DFT results

Compound & Case & Theory & Remark & Isotropic ⁶⁷Zn hyperfine coupling a [MHz] & Axial ⁶⁷Zn hyperfine coupling b (A∥ = a + 2b) [MHz] \\
\hline
ZnO & N substituting for O complexed with In substituting for Zn, charge +1, spin 1/2, about C1 symmetry, nucleus: Zn with 3 O at 1.95 to 1.99 Å and 1 N at 1.99 Å, 1.99 Å from the atom with the most spin & PBEsol on HSE06 geometries & the isotropic part lacks core polarization & -9.09 & 4.00 \\